Task: estimate the r2SCAN+rVV10 on rescaled rev-vdW-DF2 geometries result for cobalt replacing one host atom in the outermost plane of the ruthenium (0001) surface (remark: the same calculation in rev-vdW-DF2 missed its lab check on pure metals; reference state: a lower magnetic state may have been missed).
Answer: E_seg (vs. equivalent site 4.2 Å deep, negative when this site is preferred) -0.47 eV